With DFT-PBEsol, we obtain for CaMn2C2 (space group Fddd) a DOS within ~0.4 eV of EF of 0.692 states/eV per atom, a degree of spin polarisation around EF of -42.85 % and a largest atomic spin magnetic moment of 0.823 μB.
Calculations on Ni substituting for Mn (next to 2 Ir and 10 Mn) in Mn5Ir (space group P-62m) (1 in 30) with DFT-HSE06 (remark: doubtful: the reference from which the result counts may be unsound) yield a substitution energy E_sub of -1.99 eV.
With MS-B86bl, we obtain for a (11-20) film of YIr2O6 (about 10 Å thick (on the ordered crystal's own axes)) (remark: not the ground state) a DOS within ~0.2 eV of EF of 0.418 states/eV per atom, a degree of spin polarisation around EF of 17.06 % and a largest atomic spin magnetic moment of 0.130 μB.
With DFT-r2SCAN, we obtain for CaHfIr intermetallic (space group P4/nmm, tetragonal) an a of 4.504 Å and a cell parameter along the c axis of 7.222 Å.
With BEEF-vdW, we obtain for a neutral Ra vacancy in Ra2MgF6 (space group I4/mmm) (45-atom cell) a total spin magnetic moment of the cell of 2 μB and a largest atomic spin magnetic moment of 0.251 μB.
With B1WC, we obtain for As1 Ga2 In2 P3 (space group Amm2, orthorhombic) a computed width of the largest electronic gap close to EF of 1.326 eV and a computed gap between the highest occupied and lowest unoccupied levels of 1.326 eV.
Calculations on a (100)-oriented film of YScGa intermetallic (≈8-Å-thick layer with the outermost Ga substituted by Al, indices in the ordered crystal's lattice basis) with SG4 yield a work function of 4.00 eV.
Calculations on lanthanum zinc silicide (La₄Zn₃Si₅) (space group P-6m2, hexagonal) with DFT-HSE06 yield a DOS within ~0.4 eV of EF of 0.377 states/eV per atom.
With MS-PBEl, we obtain for erbium oxyselenide (space group P-3m1, trigonal) a total magnetic moment per atom of 1.20 Bohr magnetons per atom.
Calculations on a neutral silicon monovacancy (site 6 of 7) in C8 Si7 Ta1 (space group Cm, monoclinic) (32-atom supercell, elemental reference states) with WC (remark: doubtful: it includes the strain energy of another functional's geometry) yield a formation enthalpy of 5.76 eV.
Calculations on EuSeS (space group Cm) with DFT-PBEsol yield an average Se nearest-neighbor distance of 2.531 Å and an average S nearest-neighbor distance of 2.494 Å.
With DFT-PBEsol, we obtain for the (010) surface of BaAg2Te2 (space group Pnma) (4.6 Å film) an ionization potential of 4.57 eV.